Simulation summary

| formula | case | method | result |
|---|---|---|---|
| Cu(acac)2 + SiCl4 → Cu(acac)Cl + SiCl3OC(CH3)(CHC(CH3)(O)) (gas phase) | acac: acetylacetonate | ωB97X-D3(BJ) | Cu–O bond distance (reacting bond, first reactant) 1.92 angstrom; Cu–O Mayer bond order in the first reactant (reacting bond) 1.16; Hirshfeld stockholder charge of the first reactant's copper atom 0.65 e; second reactant's reacting Si–Cl bond length 2.02 angstrom; Mayer's bond order for the reacting silicon-chlorine bond in the second-listed reactant 1.25; Si Hirshfeld charge (reactant 2) 0.34 e |
| the reactant complex of the gas-phase ligand exchange Cu(P(CH3)3)(acac) + SiH3N(CH3)2 → Cu(N(CH3)2)(P(CH3)3) + SiH3OC(CH3)(CHC(CH3)(O)) | singlet; acac: acetylacetonate | ωB97X-D3(BJ) | Cu–O separation for the bond that undergoes scission in the reaction 2.05 angstrom; Mayer bond order of the Cu–O bond broken in the reaction 0.67; Si–N separation for the bond that undergoes scission in the reaction 1.74 angstrom; Mayer bond order of the Si–N bond broken in the reaction 0.98; distance between the Cu and N atoms that become bonded in the reaction 2.18 angstrom; Cu–N Mayer BO (bond made in the reaction) 0.22 |